{"compound": "adsorbed AlFI3 on Al/Ir-terminated IrAl(110)", "method": "rev-vdW-DF2", "remark": "a bond is so stretched that an adsorbate may be little more than its pieces; some starts fell apart, so it may be short-lived", "d(Al–I) in the adsorbate [Å]": 2.50}